Calculated properties

DFT-r2SCAN predicts that Li$_2$SnF$_6$ (P321, No. 150) (-1% (10$\bar{1}$0) biaxial strain) (remark: doubtful: the cell may not be fully relaxed) has a density of 4.082 g/cc, a mean nearest-neighbour distance of 1.953 Å, a minimum distance from Sn to its nearest neighbors of 1.967 Å, a first-shell Sn bond distance (max.) of 1.975 Å and an out-of-plane strain normal to (10$\bar{1}$0) of 0.765 %.

DFT-r2SCAN gives Y4HfZr3O14 (R-3m) an E$_{form}$ of -3.87 eV atom⁻¹.

PET-OMat-S (machine-learned potential) gives WTlF$_6$ (R$\bar{3}$, No. 148) a cell volume per atom of 25.7 A^3/atom.

DFT-PBEsol predicts that SrPbNb$_4$O$_{12}$ (P2/m, No. 10) has an E$_{form}$ of -2.72 eV atom⁻¹.

PET-MAD-S 1.6 (machine-learned potential) gives In$_5$As$_3$S$_3$ (Pmm2, No. 25) (+3.6% (010) biaxial strain) a strain-induced change in total energy of 17.28 meV atom⁻¹ and a mean in-plane stress (negative in compression) of 2.617 GPa.

MACE-MPA-0 (machine-learned potential) gives A-site-ordered perovskite SrCu$_3$Sn$_4$O$_{12}$ a G$_{VRH}$ of 79.93 GPa, a Hill-averaged Young's modulus of 207.6 GPa, a single-crystal elastic constant C11 of 298.8 GPa, a single-crystal elastic constant C12 of 108.3 GPa, a single-crystal elastic constant C44 of 71.09 GPa and an isotropic Poisson ratio (VRH) of 0.299.

DFT-r2SCAN predicts that SrCuF4 (I4/mcm) has an E$_{form}$ of -3.07 eV atom⁻¹.

DFT-PBEsol predicts that FeCo$_3$Ni$_4$ (Immm, No. 71) (-0.8% (100) biaxial strain) has a cell volume per atom of 10.4 A^3/atom.

GW (G0W0@r2SCAN) predicts that cinnabar (HgS) (P3221) has a calculated direct gap E$_g$,dir of 2.825 eV. In the lab, it shows a band gap of 2.0 eV (α (cinnabar, hexagonal)).

optB88-vdW gives PbHg$_3$SSe$_3$ (P3m1, No. 156) a cell volume per atom of 31.7 A^3/atom.

DFT-r2SCAN predicts that Zr$_3$Pd$_3$Al$_2$Ga (Ama2, No. 40) has an optical reflectance for 589 nm light of 58.06 %, a refractive index at 589 nm of 3.735, a k at 589 nm of 3.634, a refractive index at 193 nm of 1.385 and a k at 193 nm of 2.008.

DD-RSH-CAM gives RbPbCl$_3$ (R$\bar{3}$c, No. 167) a calculated direct gap E$_g$,dir of 4.420 eV.

r2SCAN+rVV10 predicts that ordered Zr$_{0.5}$Ti$_{1.5}$Ni$_2$InSb (C2, No. 5) has a calculated E$_{gap}$ of 0.53 eV.

r2SCAN+D4 predicts that C$_5$H$_4$P$_2$O$_3$Se$_2$ (P$\bar{1}$, No. 2) has a wavenumber of the lowest-lying optical phonon at the Brillouin zone centre (negative if imaginary) of 39.29 cm^-1, an average high-frequency dielectric constant of 3.661 and an isotropically averaged refractive index n(λ → ∞) of 1.913.

PET-OMat-S (machine-learned potential) gives ScNbZn$_4$ (F$\bar{4}$3m, No. 216) a cell volume per atom of 16.1 A^3/atom.

MACE-MPA-0 (machine-learned potential) gives C6H28N6S6Ge2 (P-1) a wavenumber of the lowest-lying optical phonon at the Brillouin zone centre (negative if imaginary) of 31.59 cm^-1.

r2SCAN+D3(BJ) predicts that VPt2S2Se4 (P3m1) (spins ferromagnetic) has a near-Fermi-level density of states (DOS, window half-width ≈ 0.4 eV) of 0.326 states/eV per atom, a spin polarization near the Fermi level of 67.39 % and a max. atomic spin moment m$_s$ of 1.549 Bohr magnetons.

DFT-HSE06 gives TlCu3Se2 (C2/m) a minimum distance from Se to its nearest neighbors of 2.387 Å and a first-shell Se bond distance (max.) of 2.767 Å.

HISS gives Na$_2$ThSb$_2$ (P$\bar{3}$m1, No. 164) an effective mass of electrons of 0.59 mₑ.

DD-r2SCANH predicts that TlZnSbBr$_6$ (P312, No. 149) has a calculated E$_{gap}$ of 3.83 eV.

AM05 predicts that LiCd$_2$AlTe$_4$ (I$\bar{4}$2m, No. 121) has a calculated direct gap E$_g$,dir of 1.693 eV.

DFT-HSE06 gives MgO (Pm$\bar{3}$m, No. 221) a calculated direct gap E$_g$,dir of 5.343 eV and a directionally averaged hole effective mass (harmonic mean) of 1.061 mₑ. As measured, MgO (Fm-3m) has a band gap of 7.8 eV (direct).

DFT-HSE06 gives TaNiSi$_3$ (Cmmm, No. 65) (in the HfNiSi$_3$ lattice) a calculated E$_{gap}$ of 0.00 eV.

optB88-vdW predicts that Ba$_2$SrTi$_3$O$_9$ (Cm, No. 8) (remark: doubtful) has a directionally averaged hole effective mass (harmonic mean) of 1.182 mₑ.